First-principles data

4H-silicon carbide, Si–Ti complex (SiC–TiSi), 4H host, defect charge 0, C site (C–Si 4 × 1.89 Å) and Si site (Si–C 4 × 1.88–1.89 Å) by r2SCAN (remark: such values missed their lab check) => initial-state C 1s binding-energy shift from the perfect crystal (mean over 3 atoms 2.3 Å from the defect's centre) -0.40 eV, initial-state C 1s binding-energy shift from the perfect crystal (mean over 4 atoms 3.5 Å from the defect's centre, the lower in value of 2 sorts there) -0.09 eV, initial-state C 1s binding-energy shift from the perfect crystal (one atom 3.5 Å from the defect's centre, the higher in value of 2 sorts there) 1.00 eV